| Crystal | Case | Functional | Remark | Vacuum work function [eV] |
|---|---|---|---|---|
| SSnTe | two-dimensional (2D) nanosheet, two monolayers stacked with a 180° twist, tellurium above sulfur | rev-vdW-DF2 | doubtful | 5.74 |
| InN2P | two-dimensional (2D) nanosheet, bilayer, parallel stacking, N over N | DFT (LDA) | doubtful | 4.40 |